First-principles data

[LDA on r2SCAN+rVV10 geometries] unsupported 5-cation-layer ZrO2 (111) slab cleaved from the centrosymmetric orthorhombic Pbcn phase, indexed on a 5.0 × 5.6 × 5.2 Å cell, with 1 HF taken up on each face per 48 Å² cell (remark: not checked against measurements; the Pbcn crystal isn't quite a minimum; it may have no barrier to the lower form; sensitive to the arrangement of H; only metastable): abs. face-to-face vacuum-level offset = 0.53 eV
[r2SCAN+rVV10] unsupported 3-cation-layer HfO2 (100) slab cleaved from the tetragonal P42/nmc phase, indexed on a 3.6 × 3.6 × 5.2 Å cell, bare (remark: not checked against measurements; the film left that phase as it relaxed, and what it became depends on the search): abs. face-to-face vacuum-level offset = 0.51 eV
[r2SCAN+rVV10] 4-cation-layer brookite TiO2(210) slab in vacuum, indexed on a 9.2 × 5.4 × 5.1 Å cell, with 4 H2O taken up on each face per 73 Å² cell (remark: not checked against measurements; sensitive to the arrangement of H): abs. face-to-face vacuum-level offset = 0.38 eV, ionization energy shift with respect to the bare film (referenced to the bulk band edge, average of both faces) = -0.33 eV
[r2SCAN on r2SCAN+rVV10 geometries] m-Hf0.5Zr0.5O2 (111) slab in vacuum (P21/c, 5 cation layers), Hf and Zr in alternate planes, with 4 × (O replaced by 2 F) on each face per 49 Å² cell (remark: not checked against measurements): abs. face-to-face vacuum-level offset = 0.01 eV